DFT results

Within r2SCAN meta-GGA, Ru (Fm-3m) (in compression along [111], other stresses relaxed) (remark: past the first instability in r2SCAN) is found to have an interatomic distance of the Ru-Ru neighbours stretched most by the load at 16% strain in compression of 2.880 Å.